[PET-OMat-S (machine-learned potential)] Ce2N2Se (space group P-3m1), (10-11) surface, 15.1 Å film: surface energy = 1.06 J/m2
[r²SCAN] Au3Sn2 (space group Fdd2), (010) surface, 10.4 Å film: density of states within about 0.2 eV of the Fermi level = 0.352 states/eV per atom
[r2SCAN+SOC] SrCo2GeP (space group I4mm), substitutional lead on the germanium site, 1 in 5 (remark: doubtful: it includes the strain energy of another functional's geometry): substitution energy = 1.27 eV
[OFR2] 4H-ZnS (space group P63mc), Sc substituting for Zn (site 2 of 2), 1 in 16 (remark: doubtful: the moment doesn't fit the electron count, so bands are partly filled on this k-mesh): calculated widest gap near the Fermi level = 2.258 eV, calculated gap between filled and empty levels = 0.000 eV; vs measured: undoped ZnS (4H, P63mc): band gap = 3.85 eV
[GGA-PBEsol] CaZn4Ge3 (space group P4/mmm), substitutional tin on the germanium site (8-fold site), 1 in 12: density of states within about 0.4 eV of the Fermi level = 0.209 states/eV per atom
[optPBE-vdW] Ag4MnCoAl2S8 (space group C2): net magnetic moment = 0.39 μB/atom
[BEEF-vdW] Ir2AuSi2(101) surface (space group I4/mmm), 10.4 Å film: density of states within about 0.2 eV of the Fermi level = 0.286 states/eV per atom
[PET-OMat-S (machine-learned potential)] BaPdIn (space group P213) (remark: without LO-TO splitting): highest zone-center phonon frequency = 176 cm-1
[HSE12s] Cu2Si (space group P-62m), neutral copper on the silicon site (site 1 of 2), 27-atom cell: density of states within about 0.4 eV of the Fermi level = 0.204 states/eV per atom
[r²SCAN] Mg3Ru2PtSn3(10-10) surface (space group P-62m), 19.4 Å film (remark: doubtful): density of states within about 0.2 eV of the Fermi level = 0.448 states/eV per atom
[rev-vdW-DF2] HfPdIn (space group P31m), substitutional tin on the indium site, 1 in 9: density of states within about 0.4 eV of the Fermi level = 0.482 states/eV per atom
[GGA-PBEsol] Co4CuAg5Al4 (space group P-1) (remark: doubtful: the cell and its end members may not have kept one structure): energy of mixing from Co2Ag3Al2 and Co2Cu3Al2 in the C2/m structure = 31.64 meV/atom